Simulation summary

Q: What does MACE-MPA-0 (machine-learned potential) give for LaFe3Si2 (No. 191) (biaxial ε_∥ = +2.4%, (0001) plane)?
A: The strain energy per atom is 10.47 meV/atom and the average in-plane stress (σ_xx + σ_yy)/2 (tensile > 0) is 4.183 GPa.